First-principles data

Pca2_1 ZrO2 (111) slab in vacuum (6 cation layers), polar axis c, with 1 × (OH⁻ added on the positive face and H⁺ added on the negative face), doped with 2 Al for Zr and 1 O vacancy per 46 Å² cell, dopants in the middle layers by r2SCAN+rVV10 (remark: not checked against measurements) => E_sol (α-Al2O3 and m-ZrO2 references) 1.312 eV per Al